Simulation summary

According to scalar-relativistic Hartree-Fock, an isolated pair of neutral H and Ir atoms (lowest electronic state found, head-on collision, by centre-of-mass energy) (remark: not checked against measurements; lacks spin-orbit coupling, which matters here) has a distance of closest approach (at 1 eV) of 1.185 Å, a distance of closest approach (at 3 eV) of 1.101 Å, a distance of closest approach (at 10 eV) of 0.943 Å, a distance of closest approach (at 30 eV) of 0.756 Å and a distance of closest approach (at 100 eV) of 0.547 Å.
At the one-shot HSE06 on r2SCAN+rVV10 orbitals and geometries level, a Pca2_1 HfO<sub>2</sub> (101) slab in vacuum (8 cation layers) (polarized along c, with F⁻ and H⁺ adsorbed on the positive and negative surfaces respectively, each at a coverage of 1 per 36 Å²) (remark: this method missed its lab check; sensitive to the arrangement of H; the k-mesh can miss a band edge) shows an ionisation energy (from the bulk band edge, polarization's positive face) of 7.80 eV and an ionisation energy (from the bulk band edge, polarization's negative face) of 6.92 eV.
At the r2SCAN+rVV10//rev-vdW-DF2 level, solid Rh(C15H23Si2)(cod) (C15H23Si2 has SMILES C[Si](C)(C)c1cc([Si](C)(C)C)[c-]2ccccc12) (P21/c molecular solid, 4 f.u. in each primitive cell, hypothetical packing borrowed from the analogous cobalt compound) (remark: the same calculation in rev-vdW-DF2 missed its lab check on differences between like compounds) shows a static sublimation energy (no vibrations) of 131.2 kJ/mol and a sublimation enthalpy at 298 K (estimated as the static energy minus 2RT) of 126.2 kJ/mol.
At the HSE06 on r2SCAN geometries level, an O atom (neighbours In at 2.13 Å (which has 5 O), In at 2.16 Å (5 O), In at 2.28 Å (6 O), In at 2.42 Å (5 O); 2.72 Å from the defect) at an O vacancy (charge 0; the missing O was bonded to 4 In; nearest metals In at 1.9 Å, In at 2.1 Å, In at 2.3 Å, In at 2.3 Å and In at 3.4 Å) in amorphous In-Ga-Zn oxide (In:Ga:Zn = 10:1:1) (remark: such values missed their lab check; a learned potential made the glass) shows a quadrupole coupling C_Q of ¹⁷O of 1.90 MHz and a field-gradient asymmetry η of 0.79.